Simulation summary

gaseous HfCl3I (name: trichloroiodohafnium) was studied in ωB97X-D3(BJ), where its net Hirshfeld charge on the Hf atom equals 0.58 e, its Hirshfeld charge per Cl atom equals -0.16 e and its net Hirshfeld charge on the I atom equals -0.10 e.